Calculated properties

K2BiNbO6 [P4/mmm] was studied in DFT-PBEsol, where its mass density equals 5.778 g/cm³, its average distance from each atom to its closest neighbor equals 2.176 angstrom, its cell parameter a equals 4.091 angstrom, its lattice constant c equals 8.176 angstrom and its average distance from the Bi site to its 6 nearest neighbors equals 2.078 angstrom.

rhombohedral ordered Sc<sub>0.5</sub>Al<sub>0.5</sub>N [R-3m] (biaxial ε<sub>∥</sub> = +2%, (11-20) plane) was studied in TPSS (remark: doubtful), where its electron band mass equals 0.38 m_0.